Calculated properties

Within DFT-PBEsol, a neutral vacant Rh site (5-fold site) in tetragonal Sr-Rh-Sn compound SrRh₂Sn₂ [P4/nmm] (30-atom cell, μi = μi(pure element)) is found to have a formation energy E_f of 1.02 eV.

Within DFT-PBEsol, a neutral Al antisite on the Fe site (site 4 of 4) in trigonal Ta-Nb-Fe-Al compound TaNb₂Fe₈Al [P3m1] (36-atom cell, μi = μi(pure element)) is found to have a formation energy E_f of -0.14 eV.

Within r2SCAN+rVV10+SOC, a neutral Pb vacancy (site 3 of 3) in Pb5SnS6 [C2/m] (36-atom cell, from the pure elements) (remark: doubtful: it includes the strain energy of another functional's geometry) is found to have a formation energy E_f of 1.67 eV.

A neutral Ga antisite on the Se site (site 5 of 8) in trigonal indium gallium aluminum selenide (InGa₃Al₄Se₈) [P3m1] (48-atom cell, μi = μi(pure element)) was studied in r2SCAN+D3(BJ), where its formation energy E_f equals 3.23 eV.

Within DFT (r2SCAN), a neutral Ti-on-Ta antisite (next to 5 Si, 6 Ta and 4 Ti) in Ti5Ta5Si6 [Amm2] (32-atom cell, from the pure elements) is found to have a formation energy E_f of -0.24 eV.

A neutral Pd antisite on the In site in tetragonal Pd-Au-In compound PdAu₂In [I4̄m2] (32-atom cell, μi = μi(pure element)) was studied in DFT (r2SCAN), where its formation energy E_f equals 0.35 eV.

Within SevenNet-0 (machine-learned potential), a neutral vacant Ba site (site 2 of 2) in trigonal barium hafnium zirconium oxide (Ba₃Hf₂ZrO₉) [P3̄m1] (45-atom cell, μi = μi(pure element)) is found to have a formation energy E_f of 7.64 eV.

A neutral vacant Sc site (site 1 of 2) in hexagonal Sc-Au-Ga compound ScAuGa [P6̄m2] (36-atom cell, μi = μi(pure element)) was studied in rev-vdW-DF2 (remark: doubtful: it includes the strain energy of another functional's geometry), where its formation energy E_f equals 2.68 eV.

Within DFT-PBEsol, a neutral vacant Co site in tetragonal Na₅Co₂S₄Br [I4mm] (36-atom cell, μi = μi(pure element)) is found to have a formation energy E_f of 0.81 eV.

A neutral vacant Ge site (site 1 of 3) in cubic iron germanide (Fe₁₁Ge₅) [Pm3̄m] (germanium-rich, 32 atoms/cell) was studied in PET-OMat-S (machine-learned potential), where its formation energy E_f equals 0.82 eV.

Within BEEF-vdW, a neutral vacant Al site (9-fold site) in orthorhombic Y-Ru-Al compound Y₃Ru₂Al₉ [Immm] (42-atom cell, μi = μi(pure element)) (remark: doubtful: it includes the strain energy of another functional's geometry) is found to have a formation energy E_f of 2.11 eV.

Within PET-OMat-S (machine-learned potential), a neutral Fe antisite on the Cr site in tetragonal Fe₂CrCSn [P4/mmm] (30-atom cell, μi = μi(pure element)) is found to have a formation energy E_f of 0.05 eV.